Calculated properties

## PtAsP (space group P213), temperature: 600, bands: hse06, doping: 21
Boltzmann transport with scattering in proportion to the density of states (r2SCAN's bands fitted to HSE06's, with spin-orbit coupling) results
thermopower at 600 K for electron doping of 10²¹ cm⁻³ in the DOS scattering model: 32 μV K⁻¹
Seebeck coefficient at 600 K and a hole concentration of 10²¹ cm⁻³ with a scattering rate proportional to the density of states: 26 μV K⁻¹

## Li3ScTi4Co2Ni3Ge5 (space group C2), temperature: 600, doping: 21
scattering in proportion to the density of states in r2SCAN with spin-orbit coupling results
thermopower at 600 K for electron doping of 10²¹ cm⁻³ in the DOS scattering model: -111 μV K⁻¹
Seebeck coefficient at 600 K and a hole concentration of 10²¹ cm⁻³ with a scattering rate proportional to the density of states: 216 μV K⁻¹

## realgar (As$_4$S$_4$), temperature: 600, bands: hse06, doping: 21
Boltzmann transport with scattering in proportion to the density of states (r2SCAN's bands fitted to HSE06's, with spin-orbit coupling) results
thermopower at 600 K for electron doping of 10²¹ cm⁻³ in the DOS scattering model: -3 μV K⁻¹
Seebeck coefficient at 600 K and a hole concentration of 10²¹ cm⁻³ with a scattering rate proportional to the density of states: 6 μV K⁻¹

## RhCsTe$_2$ (space group P6$_3$/mmc, no. 194), temperature: 600, bands: hse06, doping: 21
Boltzmann transport with scattering in proportion to the density of states (r2SCAN's bands fitted to HSE06's, with spin-orbit coupling) results
thermopower at 600 K for electron doping of 10²¹ cm⁻³ in the DOS scattering model: 5 μV K⁻¹
Seebeck coefficient at 600 K and a hole concentration of 10²¹ cm⁻³ with a scattering rate proportional to the density of states: 77 μV K⁻¹

## NiZnO$_3$ (space group R$\bar{3}$, no. 148), temperature: 600, bands: hse06, doping: 21
Boltzmann transport with scattering in proportion to the density of states (r2SCAN's bands fitted to HSE06's, with spin-orbit coupling) results
thermopower at 600 K for electron doping of 10²¹ cm⁻³ in the DOS scattering model: -179 μV K⁻¹
Seebeck coefficient at 600 K and a hole concentration of 10²¹ cm⁻³ with a scattering rate proportional to the density of states: 269 μV K⁻¹

## SnBa$_3$Te$_4$ (space group Pmm2, no. 25), temperature: 600, bands: hse06, doping: 21
Boltzmann transport with scattering in proportion to the density of states (r2SCAN's bands fitted to HSE06's, with spin-orbit coupling) results
thermopower at 600 K for electron doping of 10²¹ cm⁻³ in the DOS scattering model: -54 μV K⁻¹
Seebeck coefficient at 600 K and a hole concentration of 10²¹ cm⁻³ with a scattering rate proportional to the density of states: 69 μV K⁻¹

## Cs4AuCl3 (space group Im-3m), temperature: 600, bands: hse06, doping: 21
Boltzmann transport with scattering in proportion to the density of states (r2SCAN's bands fitted to HSE06's, with spin-orbit coupling) results
thermopower at 600 K for electron doping of 10²¹ cm⁻³ in the DOS scattering model: -89 μV K⁻¹
Seebeck coefficient at 600 K and a hole concentration of 10²¹ cm⁻³ with a scattering rate proportional to the density of states: -8 μV K⁻¹

## CuLiTe (space group I$\bar{4}$c2, no. 120), temperature: 600, bands: hse06, doping: 21
Boltzmann transport with scattering in proportion to the density of states (r2SCAN's bands fitted to HSE06's, without spin-orbit coupling) results
thermopower at 600 K for electron doping of 10²¹ cm⁻³ in the DOS scattering model: -10 μV K⁻¹
Seebeck coefficient at 600 K and a hole concentration of 10²¹ cm⁻³ with a scattering rate proportional to the density of states: 58 μV K⁻¹

## Pt$_3$NiP$_8$ (space group R$\bar{3}$, no. 148), temperature: 600, bands: hse06, doping: 21
Boltzmann transport with scattering in proportion to the density of states (r2SCAN's bands fitted to HSE06's, with spin-orbit coupling) results
thermopower at 600 K for electron doping of 10²¹ cm⁻³ in the DOS scattering model: 46 μV K⁻¹
Seebeck coefficient at 600 K and a hole concentration of 10²¹ cm⁻³ with a scattering rate proportional to the density of states: 27 μV K⁻¹

## As2S3 (space group R-3m), temperature: 600, bands: hse06, doping: 21
Boltzmann transport with scattering in proportion to the density of states (r2SCAN's bands fitted to HSE06's, with spin-orbit coupling) results
thermopower at 600 K for electron doping of 10²¹ cm⁻³ in the DOS scattering model: -21 μV K⁻¹
Seebeck coefficient at 600 K and a hole concentration of 10²¹ cm⁻³ with a scattering rate proportional to the density of states: 92 μV K⁻¹

## pyrite-type PtP$_2$
Boltzmann transport with scattering in proportion to the density of states (r2SCAN's bands fitted to HSE06's, with spin-orbit coupling) results
thermopower at 600 K for electron doping of 10²¹ cm⁻³ in the DOS scattering model: -71 μV K⁻¹
Seebeck coefficient at 600 K and a hole concentration of 10²¹ cm⁻³ with a scattering rate proportional to the density of states: 38 μV K⁻¹

## P$_2$Se$_3$ (space group P2$_1$/c, no. 14), temperature: 600, bands: hse06, doping: 21
Boltzmann transport with scattering in proportion to the density of states (r2SCAN's bands fitted to HSE06's, with spin-orbit coupling) results
thermopower at 600 K for electron doping of 10²¹ cm⁻³ in the DOS scattering model: -111 μV K⁻¹
Seebeck coefficient at 600 K and a hole concentration of 10²¹ cm⁻³ with a scattering rate proportional to the density of states: 106 μV K⁻¹

## RhPTe (space group P213), temperature: 600, bands: hse06, doping: 21
Boltzmann transport with scattering in proportion to the density of states (r2SCAN's bands fitted to HSE06's, with spin-orbit coupling) results
thermopower at 600 K for electron doping of 10²¹ cm⁻³ in the DOS scattering model: -129 μV K⁻¹
Seebeck coefficient at 600 K and a hole concentration of 10²¹ cm⁻³ with a scattering rate proportional to the density of states: 23 μV K⁻¹

## full-Heusler AlTaFe$_2$ (space group Fm$\bar{3}$m, no. 225), temperature: 600, bands: hse06, doping: 21
Boltzmann transport with scattering in proportion to the density of states (r2SCAN's bands fitted to HSE06's, with spin-orbit coupling) results
thermopower at 600 K for electron doping of 10²¹ cm⁻³ in the DOS scattering model: 41 μV K⁻¹
Seebeck coefficient at 600 K and a hole concentration of 10²¹ cm⁻³ with a scattering rate proportional to the density of states: 11 μV K⁻¹

## Cu$_3$O (space group P4$_2$/nnm, no. 134), temperature: 600, bands: hse06, doping: 21
Boltzmann transport with scattering in proportion to the density of states (r2SCAN's bands fitted to HSE06's, with spin-orbit coupling) results
thermopower at 600 K for electron doping of 10²¹ cm⁻³ in the DOS scattering model: 21 μV K⁻¹
Seebeck coefficient at 600 K and a hole concentration of 10²¹ cm⁻³ with a scattering rate proportional to the density of states: -31 μV K⁻¹

## SrO$_2$ (space group Cmce, no. 64), temperature: 600, bands: hse06, doping: 21
Boltzmann transport with scattering in proportion to the density of states (r2SCAN's bands fitted to HSE06's, with spin-orbit coupling) results
thermopower at 600 K for electron doping of 10²¹ cm⁻³ in the DOS scattering model: -238 μV K⁻¹
Seebeck coefficient at 600 K and a hole concentration of 10²¹ cm⁻³ with a scattering rate proportional to the density of states: 225 μV K⁻¹

## NaCu3O2 (space group Ibam), temperature: 600, bands: hse06, doping: 21
Boltzmann transport with scattering in proportion to the density of states (r2SCAN's bands fitted to HSE06's, with spin-orbit coupling) results
thermopower at 600 K for electron doping of 10²¹ cm⁻³ in the DOS scattering model: -53 μV K⁻¹
Seebeck coefficient at 600 K and a hole concentration of 10²¹ cm⁻³ with a scattering rate proportional to the density of states: 102 μV K⁻¹

## KCsSb$_2$S$_4$ (space group C2, no. 5), temperature: 600, bands: hse06, doping: 21
Boltzmann transport with scattering in proportion to the density of states (r2SCAN's bands fitted to HSE06's, with spin-orbit coupling) results
thermopower at 600 K for electron doping of 10²¹ cm⁻³ in the DOS scattering model: -74 μV K⁻¹
Seebeck coefficient at 600 K and a hole concentration of 10²¹ cm⁻³ with a scattering rate proportional to the density of states: 58 μV K⁻¹

## NiSiO4 (space group P-3m1), temperature: 600, bands: hse06, doping: 21
Boltzmann transport with scattering in proportion to the density of states (r2SCAN's bands fitted to HSE06's, with spin-orbit coupling) results
thermopower at 600 K for electron doping of 10²¹ cm⁻³ in the DOS scattering model: -150 μV K⁻¹
Seebeck coefficient at 600 K and a hole concentration of 10²¹ cm⁻³ with a scattering rate proportional to the density of states: 92 μV K⁻¹

## PbSr$_2$RaTe$_4$ (space group Pmmm, no. 47), temperature: 600, bands: hse06, doping: 21
Boltzmann transport with scattering in proportion to the density of states (r2SCAN's bands fitted to HSE06's, with spin-orbit coupling) results
thermopower at 600 K for electron doping of 10²¹ cm⁻³ in the DOS scattering model: -47 μV K⁻¹
Seebeck coefficient at 600 K and a hole concentration of 10²¹ cm⁻³ with a scattering rate proportional to the density of states: 90 μV K⁻¹

## K2Sb4S7 (space group C2/c)
Boltzmann transport with scattering in proportion to the density of states (r2SCAN's bands fitted to HSE06's, with spin-orbit coupling) results
thermopower at 600 K for electron doping of 10²¹ cm⁻³ in the DOS scattering model: -10 μV K⁻¹
Seebeck coefficient at 600 K and a hole concentration of 10²¹ cm⁻³ with a scattering rate proportional to the density of states: 109 μV K⁻¹

## CaTe$_2$ (space group Pa$\bar{3}$, no. 205), temperature: 600, bands: hse06, doping: 21
Boltzmann transport with scattering in proportion to the density of states (r2SCAN's bands fitted to HSE06's, with spin-orbit coupling) results
thermopower at 600 K for electron doping of 10²¹ cm⁻³ in the DOS scattering model: -184 μV K⁻¹
Seebeck coefficient at 600 K and a hole concentration of 10²¹ cm⁻³ with a scattering rate proportional to the density of states: 178 μV K⁻¹

## BaI2 (space group Pa-3), temperature: 600, bands: hse06, doping: 21
Boltzmann transport with scattering in proportion to the density of states (r2SCAN's bands fitted to HSE06's, with spin-orbit coupling) results
thermopower at 600 K for electron doping of 10²¹ cm⁻³ in the DOS scattering model: 2 μV K⁻¹
Seebeck coefficient at 600 K and a hole concentration of 10²¹ cm⁻³ with a scattering rate proportional to the density of states: 58 μV K⁻¹

## Sc$_3$Cu$_4$LuO$_4$Se$_4$ (space group P4mm, no. 99), temperature: 600, bands: hse06, doping: 21
Boltzmann transport with scattering in proportion to the density of states (r2SCAN's bands fitted to HSE06's, with spin-orbit coupling) results
thermopower at 600 K for electron doping of 10²¹ cm⁻³ in the DOS scattering model: -69 μV K⁻¹
Seebeck coefficient at 600 K and a hole concentration of 10²¹ cm⁻³ with a scattering rate proportional to the density of states: 92 μV K⁻¹